a trigonal Sm2O2S(0001)/orthorhombic SrZnO2(001) junction was studied in r2SCAN+rVV10, where its ideal work of separation equals 1.47 J/m², its shortest interfacial contact distance equals 2.27 Å and its dipole-induced potential shift at the interface equals -0.06 eV. a cubic VH2(111)/orthorhombic Cu3Ge(100) junction was studied in r2SCAN+rVV10, where its ideal work of separation equals 1.92 J/m², its shortest interfacial contact distance equals 1.76 Å and its Φ(VH2) − Φ(Cu3Ge) equals -0.43 eV. Within r2SCAN+rVV10, Ag(111) deposited on V-terminated SrVO3(001) is found to have an ideal work of separation of 0.93 J/m², a min(W_sep, 2γ_metal) of 0.93 J/m², a contact angle (CA) of 104 degrees and an interlayer distance at the interface of 2.50 Å. an antiferroelectric PbZrO3(100)/tetragonal HgCdTe2(100) [zincblende (110)] junction was studied in r2SCAN+rVV10, where its ideal work of separation equals 0.34 J/m², its shortest interfacial contact distance equals 2.22 Å and its dipole-induced potential shift at the interface equals -0.54 eV. Within r2SCAN+rVV10, Fm-3m MgO(100) on I4mm Pb2ZrTiO6(110) [perovskite (100)] is found to have an ideal work of separation of 2.03 J/m², a shortest interfacial contact distance of 2.10 Å and a dipole-induced potential shift at the interface of -0.31 eV. a tetragonal TmOI(001)/tetragonal InGaP2(100) [zincblende (110)] junction was studied in r2SCAN+rVV10, where its ideal work of separation equals 0.26 J/m², its shortest interfacial contact distance equals 3.62 Å and its dipole-induced potential shift at the interface equals -0.41 eV. Within r2SCAN+rVV10, a monoclinic Ta2Se3(10-1)/orthorhombic Bi2S3(100) junction (remark: this method failed a lab check: work of separation) is found to have an ideal work of separation of 0.35 J/m². Within r2SCAN+rVV10, Cd(0001) deposited on TiB(101) is found to have an ideal work of separation of 2.09 J/m², a min(W_sep, 2γ_metal) of 0.92 J/m², a contact angle (CA) of 0 degrees and an interlayer distance at the interface of 1.74 Å.